Computed values

## ZnHgPb6S8 (No. 10), at the lattice parameters of Pb6HgZnSe8
HSE06@PBE results
calculated Eg^dir: 1.568 eV

## W3Ta (No. 223)
DFT-PBEsol results
crystal density: 18.47 g/cc
mean nearest-neighbor separation: 2.619 Å
lattice constant a: 5.088 Å
W-site bond length averaged over the 14 nearest neighbours: 2.956 Å